First-principles data

With DFT-HSE06, we obtain for HgCu2Bi [#59] a mean atomic volume of 20.1 Å3/atom.

With vdW-DF3-opt2, we obtain for InMoO4F [C2/m] (at 1.5 GPa) a mean atomic volume of 15.4 Å3/atom.

With DFT-r2SCAN, we obtain for K2PdS3 [#12] (remark: doubtful) an electron band mass of 2.31 m₀.

Calculations on Sr2LuPO6 [#225] (R-3 before relaxation) with TPSS yield an E − E(Fm-3m) of 0.00 meV per atom.

Calculations on Nb6IrNi [#200] with DFT-r2SCAN yield an electron-phonon coupling constant λ of 0.446 and an electronic mean free path at T = 300 K of 3.102 nm.

Calculations on CaAgCuSi2 [#119] with AM05 yield a calculated band gap of 0.00 eV.

Calculations on CdZn3Se4 [P-4m2] (-1.5% biaxial strain in the (110) plane) with Stillinger-Weber (force field) yield a mean atomic volume of 23.6 Å3/atom.

With MACE-MPA-0 (machine-learned potential), we obtain for YSc2N [#166] a formation energy of -0.90 eV atom⁻¹.

With optB88-vdW, we obtain for KRbAuBr3Cl [#6] a DOS within ~0.2 eV of EF of 0.394 states/eV per atom.

With r²SCAN+rVV10, we obtain for ZrTiSe3Te [#156] a mean atomic volume of 25.3 Å3/atom.

With MACE-MPA-0+D3(BJ) (machine-learned potential), we obtain for YGaCO [#186] (remark: without LO-TO splitting) a top zone-centre optical mode of 499 cm^-1.

With DFT (LDA), we obtain for Cu2InGaSe2S2 [Fmm2] (remark: doubtful: it includes the strain energy of another functional's geometry) a formation energy of -0.49 eV atom⁻¹.

With r²SCAN+rVV10, we obtain for NiCrF6 [#148] a formation energy of -2.61 eV atom⁻¹.

With DFT-r2SCAN, we obtain for BaMg2SeS2 [#71] (remark: without LO-TO splitting) a top zone-centre optical mode of 305 cm^-1.

Calculations on ScAl2 [#191] with r²SCAN-L yield a DOS within ~0.2 eV of EF of 0.371 states/eV per atom and an avg. Fermi velocity vF of 5.746 10⁵ m/s.

Calculations on TiPtO4 [#109] with DFT-PBEsol yield a formation energy of -1.83 eV atom⁻¹.